Simulation summary

According to r²SCAN on r²SCAN+rVV10 geometries, a surface Si atom (bonded to 3 N, and to S of the adsorbate; 0.1 Å below the adsorbate-free surface's top heavy atom) beside reacted H2S (split into SH (on Si) and H (on N)) on bare β-Si3N4(0001) (coverage 0.67 per nm²) (remark: the surface is metastable, as it has a lower form; other products may be lower) has a Bader charge of Si (ground state) of 2.97 e and a Bader charge of Si (with the core hole, counting its charge) of 2.51 e. According to r2SCAN meta-GGA, the point defect W_i in 4H-SiC (P6_3mc, #186) (4H polytype, charge +2, atom: Si with 3 C at 1.76 to 1.92 Å and 1 W at 2.24 Å, 2.2 Å from the defect) has a Bader charge of Si (ground state) of 2.50 e and a change in the Bader charge of Si (from the perfect crystal) of -0.23 e. According to r²SCAN on r²SCAN+rVV10 geometries, a surface Si atom (bonded to H and Si, and to 2 F of the adsorbate; 0.8 Å above the adsorbate-free surface's top heavy atom) beside reacted ClF3 (split into Cl (on Si) and 3 × F (on Si)) on Si(100)-(2×1) with two H atoms per dimer, one at each end (surface concentration Γ = 0.85 nm⁻²) (remark: other products may be lower) has a Bader charge of Si (ground state) of 2.17 e and a Bader charge of Si (with the core hole, counting its charge) of 1.74 e. At the r2SCAN meta-GGA level, a nearest-neighbor F_O–F_O pair in quartz (SiO2) (P3_221, #154) (charge 0, atom: Si with 1 F at 1.60 Å, 2 O at 1.62 to 1.63 Å and 1 Si at 2.33 Å, 1.1 Å from the defect) shows a Bader charge of Si (ground state) of 2.42 e and a change in the Bader charge of Si (from the perfect crystal) of -0.81 e. According to r²SCAN on r²SCAN+rVV10 geometries, a surface Si atom (bonded to 4 Ni and Si, and to As of the adsorbate; 0.1 Å above the adsorbate-free surface's top heavy atom) beside reacted AsH3 (split into AsH (on Ni and Si) and 2 × H (on Si)) on clean (010)-oriented NiSi surface (Pnma convention, b shorter than a and c) (surface concentration Γ = 0.89 nm⁻²) (remark: the thin slab distorts; the surface is metastable, as it has a lower form; other products may be lower) has a Bader charge of Si (ground state) of 0.51 e and a Bader charge of Si (with the core hole, counting its charge) of -0.38 e.